Mg3Rh4As [Im-3m], element: As | PBEsol, harmonic | one-dimensional root mean square displacement of arsenic atoms at 298 K (PBEsol): 0.075 Å